Calculated properties

Calculations on sodium aluminum vanadium oxide (NaAlV3O8) (space group Cm) with PBE+U yield a largest atomic spin magnetic moment of 1.090 Bohr magnetons. Calculations on indium gallium antimonide (In3GaSb4) (space group P3m1) with TPSS (remark: doubtful) yield a D(E) averaged from about 0.2 eV below to about 0.2 eV above E_F of 0.026 states/eV per atom.